Computed values

When B at an interstitial site in 4H-CSi (space group No. 186) (4H, q = +3, point group C3v) is calculated with HSE06 at r²SCAN's lattice, the average distance between the defect B atom and 4 neighboring C atoms is 1.741 Å.